We ran PBEsol on a (110)-cut slab of PdPt3Hf2 (approximately 7 Å thick, with Au on the outermost Pd sites) and found that its average nearest-neighbour interatomic distance is 2.703 Å, its thickness between the outermost atoms is 4.968 Å and its shortest interatomic distance between a substituted site and the remainder of the film is 2.786 Å.
We ran MS-B86bl on Y2PTe (P63/mmc) (remark: doubtful: it includes the strain energy of another functional's geometry) and found that its ΔE_f is -1.7 eV atom⁻¹.
We ran r2SCAN on Ag substituting for Ru in Ta3Ru (Fm-3m) (1 in 8) and found that its DOS within ~0.4 eV of E_F is 0.639 states/eV per atom.
We ran vdW-DF3-opt1 on neutral C_Al in Al2W3Zr3C4 (P-3m1) (48-atom simulation cell) and found that its DOS within ~0.4 eV of E_F is 0.412 states/eV per atom.